First-principles data

Within r²SCAN+rVV10, Ba<sub>4</sub>TiAs<sub>4</sub> (space group P4<sub>2</sub>/nmc) is found to have a mean Bader basin volume (Ba) of 30.2 Å³, a mean Bader basin volume (Ti) of 11.5 Å³ and a mean Bader basin volume (As) of 43.1 Å³.